Computed values

DFT (r2SCAN) predicts that tetragonal CaPdAlSi<sub>2</sub> [I-4m2] has a mean Bader basin volume (Ca) of 13.2 Å³, a mean Bader basin volume (Pd) of 21.5 Å³, a mean Bader basin volume (Al) of 7.3 Å³ and a mean Bader basin volume (Si) of 22.9 Å³.
DFT (r2SCAN) predicts that Ba2Al3Ge [Pmm2] has a mean Bader basin volume (Ba) of 30.2 Å³, a mean Bader basin volume (Al) of 26.7 Å³ and a mean Bader basin volume (Ge) of 40.1 Å³.
DFT (r2SCAN) predicts that tetragonal Sc<sub>2</sub>MgCo<sub>5</sub>B<sub>2</sub> [P4/mbm] has a mean Bader basin volume (Sc) of 9.8 Å³, a mean Bader basin volume (Mg) of 5.2 Å³, a mean Bader basin volume (Co) of 14.8 Å³ and a mean Bader basin volume (B) of 8.4 Å³.
DFT (r2SCAN) gives tetragonal TiV<sub>2</sub>B<sub>2</sub> [P4/mbm] a mean Bader basin volume (Ti) of 9.6 Å³, a mean Bader basin volume (V) of 10.1 Å³ and a mean Bader basin volume (B) of 10.9 Å³.
DFT (r2SCAN) gives trigonal Ba<sub>3</sub>Pd<sub>9</sub>SbP<sub>2</sub> [P-3m1] a mean Bader basin volume (Ba) of 25.5 Å³, a mean Bader basin volume (Pd) of 22.4 Å³, a mean Bader basin volume (Sb) of 24.1 Å³ and a mean Bader basin volume (P) of 14.5 Å³.
DFT (r2SCAN) gives hexagonal HfTiCSb [P-6m2] a mean Bader basin volume (Hf) of 13.3 Å³, a mean Bader basin volume (Ti) of 9.8 Å³, a mean Bader basin volume (C) of 14.5 Å³ and a mean Bader basin volume (Sb) of 26.9 Å³.
DFT (r2SCAN) gives tetragonal ScIn(AsO<sub>4</sub>)<sub>2</sub> [I-4m2] a mean Bader basin volume (Sc) of 8.3 Å³, a mean Bader basin volume (In) of 10.7 Å³, a mean Bader basin volume (As) of 7.6 Å³ and a mean Bader basin volume (O) of 13.4 Å³.
DFT (r2SCAN) predicts that La2Ir5Ge4 [Fmmm] has a mean Bader basin volume (La) of 21.1 Å³, a mean Bader basin volume (Ir) of 21.3 Å³ and a mean Bader basin volume (Ge) of 14.8 Å³.
DFT (r2SCAN) gives orthorhombic Sc<sub>2</sub>NiB<sub>6</sub> [Pbam] a mean Bader basin volume (Sc) of 9.1 Å³, a mean Bader basin volume (Ni) of 10.2 Å³ and a mean Bader basin volume (B) of 9.0 Å³.
DFT (r2SCAN) gives TiP4 [C2/c] a mean Bader basin volume (Ti) of 10.3 Å³ and a mean Bader basin volume (P) of 19.1 Å³.
DFT (r2SCAN) gives MgZr2Pd2Zn2 [C2/m] a mean Bader basin volume (Mg) of 5.9 Å³, a mean Bader basin volume (Zr) of 15.8 Å³, a mean Bader basin volume (Pd) of 25.2 Å³ and a mean Bader basin volume (Zn) of 16.9 Å³.
DFT (r2SCAN) gives hexagonal Mg<sub>3</sub>PtAl<sub>3</sub>Sn<sub>2</sub> [P-62m] a mean Bader basin volume (Mg) of 6.8 Å³, a mean Bader basin volume (Pt) of 41.3 Å³, a mean Bader basin volume (Al) of 10.8 Å³ and a mean Bader basin volume (Sn) of 42.5 Å³.